Calculated properties

the addition MoO2Cl2(g) + NH3(g) → Mo(NH2O)(OH)Cl2(g) was studied in PBE0-D3(BJ)//ωB97X-D3(BJ) (remark: not checked against measurements; spin-contaminated; part of the path wasn't followed, so the barrier may be higher), where its 298 K enthalpy of the transition structure for elementary step 1 of 2 on the singlet PES relative to infinitely separated reactants equals 238.4 kJ/mol. A freestanding 0.63 nm (110) film of ruthenium aluminide (Pm-3m) (3 atomic layers, with 7.9 Cl atoms/nm² adsorbed in an ordered layer on the top face) was studied in RPBE on rescaled r2SCAN geometries (remark: functionals differ widely on its moments), where its density of states at the Fermi energy per conductor atom equals 0.800 states/(eV atom). the dissociation of adsorbed CH3CNHCH2 into adsorbed CH3CNHCH and H on Ru(10-15) was studied in rev-vdW-DF2, where its d_TS(C-H), breaking bond equals 1.38 Å, its absolute value of the transition-state imaginary frequency, frozen slab equals 515 1/cm, its net Bader charge of the adsorbate at the transition state equals -0.47 e and its zero-point energy correction to the forward activation energy equals -0.19 eV. Within r2SCAN+rVV10, an isolated Ru adatom on Mo(110) with 25% Pb in the top layer (remark: the added element's arrangement is assumed) is found to have an adatom–Mo bond length (shortest) at the lowest-barrier diffusion transition state of 2.14 Å, a height above the topmost atom of the clean surface at the saddle point of the lowest-barrier hop of 1.15 Å, a Bader charge in the transition state (TS) of the easiest hop of -0.35 e and a Hirshfeld spin moment (absolute value) of the diffusing adatom at the top of the lowest hopping barrier of 0.00 μB. antipolar orthorhombic Pbca HfO2 with cation fractions of 6.25% scandium and 6.25% tantalum (stress-free, one quasi-random Hf28Sc2Ta2O64 cell) was studied in r2SCAN+rVV10, where its CN_eff(O) equals 3.4 and its mean bond length at O sites equals 2.125 Å. Within PBEsol, a single Ag atom adsorbed on Cu(111) (unreacted with the surface) (remark: the same calculation in r2SCAN+rVV10 missed its lab check) is found to have an E_b = E_slab + E_atom − E_slab+atom of 2.62 eV. Within rev-vdW-DF2, an ordered monolayer of the carboxylic acid C3H6O2 (R-COOH → RCOO* + H*, R = ethyl, H* on a surface anion) on ZrO2(-111) (monoclinic, clean surface) (remark: not checked against measurements; a small difference, which magnifies errors) is found to have an energy change per molecule added on taking the packing density from 2.25 to 4.51 per nm² (negative if energy is released) of -1.5 eV. Within DD-r2SCAN + one-dimensional multiphonon theory with HSE06 coupling, an interstitial Pt atom in 4H-silicon carbide (net spin 0 μB at charge 0 and 1 μB at charge -1) (remark: from an extrapolated curve; such values missed their lab check badly, and real capture can be far faster) is found to have a direct multiphonon electron capture cross-section at 300 K, charge state 0 of 3.5e-14 cm². PhSH adsorbed on amorphous Al2O3 with 7.2 OH per nm² (coverage 0.90 per nm², intact) was studied in ωB97M-V//r2SCAN+rVV10 (remark: not checked against measurements; one small patch, and a learned potential made the glass; the surface is metastable, as it has a lower form), where its adsorption energy (negative if bound) equals -1.13 eV. Within r2SCAN with HSE06 band edges, Cr on the Zr site in ordered Hf0.5Zr0.5O2 (P-1) (an ordered alloy) (remark: this method missed its lab check) is found to have a max. stable charge state q of 2 e and a minimum stable charge q_min of -2 e. Within r2SCAN+rVV10, a surface Si atom (bonded to 3 Si, and to Cl of the adsorbate; 0.3 Å below the adsorbate-free surface's top heavy atom) beside reacted SiMeCl3 (split into CH3Cl2Si (on Si) and Cl (on Si)) on clean Si(100)-p(2×2) with buckled dimers (coverage 0.85 per nm²) (remark: other products may be lower) is found to have a minimum bond distance r_min(Si–Si) of 2.36 Å, a max. Si-Si bond distance of 2.41 Å and a Si–Cl bond length to the adsorbate of 2.09 Å. Within LAK on r2SCAN geometries, the R3m phase of InGaZnO4 with zirconium impurities occupying 6.25% of the zinc lattice sites (7.7×10²⁰ per cm³) (crystal with Ga and Zn in separate layers, periodic array of neutral dopants, at the undoped r2SCAN lattice, no spin-orbit coupling) (remark: not checked against measurements) is found to have an electron Fermi energy referenced to the conduction band edge of 1.367 eV. Within r2SCAN, an In atom (neighbours O at 2.05, 2.11, 2.12, 2.27 and 2.33 Å; nearest metal Zn at 3.10 Å; 2.47 Å from the defect) at interstitial H (charge 0; as H on metal; nearest metals Zn at 1.8 Å, Zn at 2.4 Å, Ga at 2.4 Å, In at 2.5 Å and In at 2.9 Å) in am-InGaZnO4 (remark: a learned potential made the glass; this form is never the stable one in HSE06) is found to have a s-projected atomic spin population (PAW sphere) of -0.003 electrons, an atomic p spin population (PAW sphere) of -0.001 electrons and a local d spin magnetization in the PAW sphere of 0.003 electrons. Within transition-state theory on rev-vdW-DF2//r2SCAN+rVV10, the etch step (*O)2SiF2 + HF(g) → (*O)SiF3 + *OH (HF breaking the Si-O back bond) on α-quartz SiO2(0001) at a coverage of 9.7 F nm⁻² (1.44 nm² cell) (remark: r2SCAN+rVV10 missed its lab check on barriers) is found to have a log10 of the rate of passage through the TS in s⁻¹ per free site from the gas-phase reactant at 1 Torr and 25 °C of -11.4, a log10 of the rate of passage through the TS in s⁻¹ per free site from the gas-phase reactant at 1 Torr and 250 °C of -5.4, a log10 of the rate of passage through the TS in s⁻¹ per free site from the gas-phase reactant at 1 Torr and 600 °C of -2.2, a log10 k (k in s⁻¹, reaction from the adsorbed state, 25 °C) of -5.3 and a log10 k (k in s⁻¹, reaction from the adsorbed state, 250 °C) of 2.0. SnO2 (P42/mnm) doped on the Sn site at an atomic ratio Ta/(Ta+Sn) of 4.17% (1.1×10²¹ cm⁻³) (periodic array of neutral dopants, at the undoped r2SCAN lattice, no spin-orbit coupling) was studied in r2SCAN (remark: not checked against measurements), where its free electrons per dopant equals 1. the gas-phase dissociative electron attachment e⁻ + POCl → PO + Cl⁻ was studied in CCSD(T)//ωB97X-D3(BJ) (remark: not checked against measurements), where its thermochemical threshold at 0 K equals 0.17 eV. Within scalar-relativistic MP2, the V + Rh system (two neutral atoms in free space) (lowest electronic state found, relative to the separate atoms) (remark: not checked against measurements; less sure, as one determinant describes the pair poorly; far from CCSD(T), as second order isn't enough) is found to have an interatomic potential at 1.4 Å of 5.103 eV, an interatomic potential at 1.5 Å of -0.527 eV, an interatomic potential at 1.6 Å of -2.942 eV and an interatomic potential at 1.8 Å of -4.897 eV. Within CCSD(T)//PBE0-D3(BJ), the gas-phase reaction GeH3(nPr) → GeH2 + C3H8 (remark: the same calculation in ωB97M-V missed its lab check) is found to have a H_TS − H_reactants at 298 K, single step of 240.0 kJ/mol. Within LDA, Pca2₁ Hf0.25Zr0.75O2 (stress-free, one quasi-random Zr24Hf8O64 cell) is found to have a calculated energy gap of 3.97 eV. Within rev-vdW-DF2, the reaction Rh(acac)(cod)* → Rh(cyclo[CH2CH2CHCHCH2CHCHCH])(acac)* + H* on Rh(111) precovered with 5.7 NH per nm² (1.57 nm² cell, acac: acetylacetonate, cod: 1,5-cyclooctadiene) is found to have a d_TS(C-H), breaking bond of 1.57 Å, an absolute value of the transition-state imaginary frequency, frozen slab of 829 1/cm, a net Bader charge of the adsorbate at the transition state of -0.64 e and a zero-point energy correction to the forward activation energy of -0.27 eV. Within r2SCAN, Sr on the Hf site in baddeleyite-type hafnia (net spin 1 μB at charge -1 and 0 μB at charge -2) (remark: one charge is never the lowest (negative U)) is found to have a configuration-coordinate difference ΔQ between the q = -1 and q = -2 equilibrium geometries of 3.45 amu^½ Å and a largest atom displacement on changing charge state, -1/-2 of 0.24 Å. L10 PtZn ((001) top surface, current in that plane and perpendicular to [100], single crystal with fully diffuse surfaces) was studied in r2SCAN + a Boltzmann size-effect model (remark: not checked against measurements; its bulk resistivity comes from a calculation that missed its lab check), where its 295 K resistivity of a 5 nm-thick film equals 20.1 μΩ cm, its 295 K resistivity of a 10 nm-thick film equals 12.6 μΩ cm and its 295 K resistivity of a 20 nm-thick film equals 8.27 μΩ cm. Ag in place of one Ta atom 4.6 Å below the Ta(110) surface was studied in RPBE on rescaled rev-vdW-DF2 geometries (remark: the same calculation in rev-vdW-DF2 missed its lab check on pure metals), where its Ag_Ta defect formation energy with chemical potentials from solid Ag and solid Ta equals 0.77 eV. Within transition-state theory on optB88-vdW//r2SCAN+rVV10 (no better than guessing on published processes), the initial uptake of HfCl4 after the inhibitor butylphosphonic acid (100 Pa; a layer with a one-molecule gap in each cell wherever it stays) on bare copper(111) versus amorphous SiO2, OH coverage 4.1 nm⁻² (precursor at 10 Pa) (remark: r2SCAN+rVV10 missed its lab check on sticking probabilities; first steps on ideal surfaces, not a film's selectivity; one patch of a glass that a learned potential made; the slab has a lower form; this approach missed its lab check on selectivity; uptake on Cu(111) is rough; uptake on SiO2 may be too high) is found to have a decadic logarithm of the uptake rate ratio r(Cu(111))/r(SiO2) at 150 °C of -10.4, a decadic logarithm of the uptake rate ratio r(Cu(111))/r(SiO2) at 250 °C of -9.2 and a decadic logarithm of the uptake rate ratio r(Cu(111))/r(SiO2) at 350 °C of -8.5. Within HISS, the O-site F dopant in amorphous InGaZnO (In/Ga/Zn = 1/3/2) (at an O site originally bonded to Ga at 1.84 Å, Zn at 1.88 Å, In at 2.22 Å, Fermi level at the conduction band minimum, against ½F2 and ½O2) (remark: a learned potential made the glass; not checked against measurements; one site in one model) is found to have an energy of formation for charge state +1 of 0.01 eV and an energy of formation for charge state -1 of 0.39 eV. P42/nmc tetragonal ZrO2, B on 6.25% of cation sites, compensating O vacancies on 1.56% of O sites (stress-free, one quasi-random Zr30B2O63 cell) was studied in r2SCAN+rVV10 (remark: not checked against measurements; the tetragonal cell is distorted, and is tetragonal only on average), where its smallest pseudocubic lattice constant equals 5.092 Å, its second-longest pseudocubic lattice parameter equals 5.094 Å and its longest pseudocubic lattice parameter equals 5.177 Å. Within LC-ωPBE-D3(BJ)/SMD//B3LYP-D4, the aqueous cleavage of the Si-Ge bond of SiF3-GeH3 (a cluster model of SiGe) by F⁻ (3 further explicit waters, etchant at 1 mol/L, associative path) (remark: this method missed its lab check) is found to have a Gibbs energy ΔG of the 2-fold H-transfer transition state TS4 referenced to the separate reactants at 25 °C of 27.5 kJ/mol and a product-complex free energy at 25 °C, referenced to the free reactants of -106.7 kJ/mol. the gas-phase oxidative addition of SiH4 to IrCl3 to form IrH(SiH3)Cl3 was studied in ωB97X-D3(BJ) (remark: a ground state's spin is unsure; a species has a lower, rearranged form), where its reaction entropy ΔS_r (298 K, 1 bar) equals -148.7 J/(mol K) and its ΔZPE_rxn equals 10.3 kJ/mol. Within rev-vdW-DF2, the reaction CH3CH(CH2)O* → CH3CH(CH)O* + H* on Si/Ti-terminated C54-TiSi2(131) (axes a < b < c) is found to have a d_TS(C-H), breaking bond of 1.76 Å, an absolute value of the transition-state imaginary frequency, frozen slab of 930 1/cm, a net Bader charge of the adsorbate at the transition state of -1.67 e and a zero-point energy correction to the forward activation energy of -0.16 eV. the CH3CH(CH3)C(CH3)CH3_ads → CH3C(CH3)C(CH3)CH3_ads + H_ads step on the Ru/Si-terminated surface of CsCl-type RuSi(110) was studied in harmonic transition-state theory on r2SCAN+rVV10//rev-vdW-DF2 (remark: the same calculation in rev-vdW-DF2 missed its lab check on barriers), where its log10(k_1/s⁻¹), forward step, T = 200 °C equals 11.8, its log10(k_1/s⁻¹), forward step, T = 300 °C equals 12.3, its log10(k_1/s⁻¹), forward step, T = 400 °C equals 12.6 and its log10 of the reverse rate coefficient in s⁻¹ per surface site at 300 °C, for unit coverages of the reacting species equals 11.1. Within r2SCAN+rVV10, the reaction O-H* + MoCp2H2 → O-MoH2(C5H5)* + CpH (with that O pulled off the surface; MoCp2H2 = bis(cyclopentadienyl)dihydridomolybdenum) on model native oxide of Cu: Cu2O(100), bridging OH coverage 5.6 per nm² (1.43 nm² cell) (remark: other bonds change too) is found to have an interatomic distance across the newly formed Mo–O bond in the relaxed product of 1.70 Å. Within ωB97M-V//ωB97X-D3(BJ), the unimolecular decomposition of IrO2Br2(g) to IrO2Br(g) and Br(g) (remark: not checked against measurements) is found to have a 0 K bond dissociation energy of 0.80 eV.